Simulation summary

ordered HgS₀.₅Se₀.₂₅Te₀.₂₅ [#47] by PBEsol -> density of states within about 0.2 eV of the Fermi energy 0.432 states/eV per atom
Pt₆ZnSn [#123], uniaxially strained by +2.4% along [001] by PBE -> density of states within about 0.2 eV of the Fermi energy 0.730 states/eV per atom, strain energy 4.439 meV/atom, stress along the uniaxial loading direction (positive for tension) 3.729 GPa
Si2CGe [Pmn21], -0.75% biaxial strain in the (001) plane by GFN1-xTB (tight binding) (remark: doubtful: it relaxed to a cell whose proportions differ from the given one's by over 8%) -> density of states within about 0.2 eV of the Fermi energy 0.081 states/eV per atom, strain energy 1.677 meV/atom, mean in-plane normal stress in the tension-positive convention -2.170 GPa
Pd [Fm-3m] by PBEsol -> density of states within about 0.2 eV of the Fermi energy 2.144 states/eV per atom, mean Fermi speed 2.951 10⁵ m/s, Drude plasma energy ħω_p averaged over directions 7.440 eV, ⟨ρλ⟩ (orientational average) 4.080 10⁻¹⁶ Ω m² [experiment: plasma energy 6.5 eV (crystalline, Drude fit)]